First-principles data

| Formula | Case | Method | Remark | Result |
|---|---|---|---|---|
| β-Si3N4(0001) with 6.0 OH and 6.0 NH per nm² | reaction O-H* + MoF6 → O-MoF5* + HF, 1.50 nm² cell | HSE06-D3(BJ)//r²SCAN+rVV10 | not checked against measurements; the slab has a lower form | ΔE, separated reactants → adsorbed products -0.41 eV; reaction energy from the separated reactants to the separated products -0.34 eV; energy cost of desorbing the volatile by-product 0.07 eV |
| Co(CH₂CCH₂)* → Co* + CH₂CCH₂* on the Co(0001) surface | - | r²SCAN+rVV10//rev-vdW-DF2 | this method puts whole depositions too far uphill; the program warned about an electronic state | energy change of the surface reaction, each species adsorbed on its own 0.58 eV |
| silicon (100) surface, 2×1 dimer reconstruction, with one hydrogen atom on each dimer atom | reaction Si-H* + Hf(MeCp)2Me(OMe) → Si-Hf(MeCp)2(OMe)* + CH4 (Hf(MeCp)2Me(OMe) = methoxo(methyl)bis(methylcyclopentadienyl)hafnium), 1.18 nm² supercell | ωB97M-V//r²SCAN+rVV10 | not checked against measurements | reaction energy from the separated reactants to the separated products -1.19 eV |
| H transfer from adsorbed SiHF₂ to the Si/Ti-terminated C54-TiSi₂(131) surface (unit cell with a < b < c) to give SiF₂* and H* | - | rev-vdW-DF2 | not checked against measurements | energy change of the surface reaction, each species adsorbed on its own 0.14 eV |
| *MoO(C₆H₆) → *Mo(C₆H₆) + *O over Mo(321) | - | r²SCAN+rVV10//rev-vdW-DF2 | this method puts whole depositions too far uphill | energy change of the surface reaction, each species adsorbed on its own 0.26 eV |
| otherwise H-covered Si(001)-2×1 | reaction SiHCl3(g) → SiHCl2* + Cl* (dissociative adsorption; SiHCl2 goes to the P atom and Cl to the Si atom) at the two atoms of one dimer (bare Si and bare P), 2.36 nm² cell | HSE06-D3(BJ)//r²SCAN+rVV10 | not checked against measurements; its electronic state is in doubt | reaction energy from separated reactants to product -1.00 eV |
| the reaction CHCHCHCHCH* → CHCHCH* + C2H2* on Si-terminated CoSi2(111) | - | r²SCAN+rVV10//rev-vdW-DF2 | not checked against measurements | energy change of the surface reaction, each species adsorbed on its own -0.22 eV |
| bond scission in COH* to give OH* and C* on a δ-Ni₂Si(100) slab terminated by Ni atoms (bulk cell with b < a < c) | - | r²SCAN+rVV10//rev-vdW-DF2 | not checked against measurements | energy change of the surface reaction, each species adsorbed on its own -0.58 eV |
| amorphous HfO₂ with 6.7 OH/nm² | reaction [C2H3O2]* + HfCp2Cl2 → Cl* + [C2H3O2]Hf(C5H5)2Cl* (HfCp2Cl2 = dichlorobis(cyclopentadienyl)hafnium) at a full inhibitor layer of acetic acid (bound by AcOH + OH* → C2H3O2* + H2O; 6.7 per nm²), 1.19 nm² supercell | HSE06-D3(BJ)//r²SCAN+rVV10 | not checked against measurements; in the adsorbed product the ligand only bridges to the surface; one patch of a glass that a learned potential made | ΔE, separated reactants → adsorbed products 0.15 eV |
| the reaction RuCl4* + AlH3* → AlH3Cl* + RuCl3* on Ru(0001) | - | RPBE//rev-vdW-DF2 | this method puts whole depositions too far uphill | energy change of the surface reaction, each species adsorbed on its own -0.77 eV |
| *AlF₂ → *AlF + *F over Rh(211) | - | RPBE//rev-vdW-DF2 | this method puts whole depositions too far uphill | energy change of the surface reaction, each species adsorbed on its own 0.28 eV |
| surface decomposition of SiBr₃N(CH₃)₂* to SiBr₂N(CH₃)₂* + Br* on the Si termination of tetragonal-phase MoSi₂(112) | - | RPBE//rev-vdW-DF2 | not checked against measurements | energy change of the surface reaction, each species adsorbed on its own -1.42 eV |